Within PBEsol, the F adatom on the (111) surface of cobalt (Co) in Fm-3m, No. 225 (unreconstructed stepped (332) surface, 11.3 Å wide terraces, close-packed B steps with triangular microfacets, F adsorbed in hcp hollows at the terrace center every 7.3 Å parallel to the step, each bound to 3 terrace Co) is found to have a vertical distance above the unrelaxed terrace plane of 1.43 angstrom and a closest F-Co contact of 2.03 angstrom.